Calculated properties

| Formula | System | Functional | Remark | Carbon 2p content of the orbital containing the added electron in the rearranged negative ion [%] | Nitrogen 2p content of the orbital containing the added electron in the rearranged negative ion [%] | Square root of the mean-square radius of the rearranged anion's excess-electron orbital [Å] |
|---|---|---|---|---|---|---|
| gaseous Cu(nacnac)(C2H4) | name: (N,N'-dimethyl-2,4-pentanediiminato)(ethylene)copper | ωB97M-V//ωB97X-D3(BJ) | the ion is at best metastable | 72 | 20 | 2.4 |